Simulation summary

According to SG4, neutral carbon at an interstitial site (C<sub>i</sub>) in Y<sub>4</sub>Zn<sub>3</sub>Al in Pmmm, #47 (32-atom cell, from the pure elements) (remark: doubtful: it includes the strain energy of another functional's geometry) has a formation enthalpy of -0.1 eV. According to DFT (PBEsol), a neutral niobium monovacancy (V<sub>Nb</sub>) in Nb<sub>3</sub>Zn in Pm-3n, #223 (32-atom cell, Zn-rich) has a formation enthalpy of 2.0 eV.